Calculated properties

Calculations on the (100) surface plane of Ca2Eu(BO3)2 (C2/c) with r²SCAN yield a specific surface energy of 0.8 J/m2.

Calculations on the (111) surface plane of Ni2TiSn (P4/mmm) (no spin) with r²SCAN yield a specific surface energy of 1.3 J/m2.

Calculations on the (10-11) surface plane of Ta(SeO3)F3 (P3) with r2SCAN+rVV10 (remark: may be polar) yield a specific surface energy of 0.6 J/m2.

Calculations on the (100) surface plane of LiBa24Sb6I29 (Cm) with r²SCAN yield a specific surface energy of 0.1 J/m2.

With r²SCAN, we obtain for the (10-13) surface plane of SrO2 (strontium dioxide) (P3121) (remark: perhaps lowered by a distortion) a specific surface energy of 0.7 J/m2.

With r²SCAN, we obtain for the (0001) surface plane of Al15WO24 (R32) a specific surface energy of 1.8 J/m2.

Calculations on the (100) surface plane of Cs8PdI6 (I4/mmm) with r2SCAN+rVV10 yield a specific surface energy of 0.2 J/m2.

With r²SCAN, we obtain for the (10-14) surface of Y2SnSb (R-3m) a specific surface energy of 0.7 J/m2.

With r²SCAN, we obtain for the (001) surface plane of Hf2ZrN4 (Cmcm) (remark: may be polar) a specific surface energy of 1.9 J/m2.

With r²SCAN, we obtain for the (116) surface plane of Sr3Al10Si2 (I4/mmm) a specific surface energy of 0.7 J/m2.

Calculations on the (01-15) surface of Cu3In(BO3)2 (R-3) with r²SCAN yield a specific surface energy of 0.7 J/m2.

With r²SCAN, we obtain for the (11-20) surface plane of Al35Si2P35 (P3m1) a specific surface energy of 0.9 J/m2.

Calculations on the (010) surface of Ba8Hf3Sb4O24 (Cmmm) with r²SCAN (remark: may be polar) yield a specific surface energy of 1.3 J/m2.

Calculations on the (0001) surface of Li2Hf3N4 (R-3m) with r²SCAN yield a specific surface energy of 0.4 J/m2.

Calculations on the (310) surface plane of CuSc5S8 (F-43m) with r²SCAN yield a specific surface energy of 0.7 J/m2.

With r²SCAN, we obtain for the (010) surface plane of Tm3Pt2Ga9 (Immm) a specific surface energy of 1.2 J/m2.

Calculations on the (21-31) surface of Ac3AsS3 (R3c) with r²SCAN (remark: may be polar) yield a specific surface energy of 0.9 J/m2.

Calculations on the (100) surface plane of AcWN3 (P4mm) with r²SCAN yield a specific surface energy of 1.5 J/m2.

Calculations on the (211) surface plane of Co2WAl (Fm-3m) with r²SCAN yield a specific surface energy of 2.9 J/m2.

Calculations on the (100) surface plane of OsAsSe (P21/c) with r2SCAN+rVV10 yield a specific surface energy of 1.5 J/m2.

Calculations on the (010) surface plane of PbCd5O4(BO3)2 (Pnma) with r²SCAN yield a specific surface energy of 0.9 J/m2.

Calculations on the (01-14) surface plane of RbSc3Th2Se6 (P-3m1) with r²SCAN yield a specific surface energy of 0.5 J/m2.

Calculations on the (001) surface plane of SrCaYTaO6 (P-1) with r²SCAN yield a specific surface energy of 1.2 J/m2.

Calculations on the (021) surface plane of TaPt3 (Pmmn) with r²SCAN yield a specific surface energy of 2.3 J/m2.

Calculations on the (011) surface plane of LiAlF4 (lithium aluminum tetrafluoride) (P21/c) with r²SCAN yield a specific surface energy of 0.6 J/m2.

Calculations on the (111) surface plane of Rh2Pd2ZnIn3 (Pn-3m) with r2SCAN+rVV10 yield a specific surface energy of 1.5 J/m2.

With r²SCAN, we obtain for the (001) surface plane of VNiPt (Imm2) (no spin) a specific surface energy of 2.8 J/m2.

Calculations on the (110) surface plane of Y3NTe3 (P21/c) with r2SCAN+rVV10 yield a specific surface energy of 0.8 J/m2.

Calculations on the (001) surface plane of Ti3NiSi3 (C2/m) (no spin) with r²SCAN yield a specific surface energy of 1.9 J/m2.

Calculations on the (0001) surface plane of Hf6C4S3 (P3m1) with r²SCAN yield a specific surface energy of 0.0 J/m2.

With r2SCAN+rVV10, we obtain for the (021) surface plane of EuSc22HfTe12S24 (Pmm2) a specific surface energy of 0.5 J/m2.

Calculations on the (11-20) surface of Tl3AsSe3 (R3m) with r2SCAN+rVV10 yield a specific surface energy of 0.2 J/m2.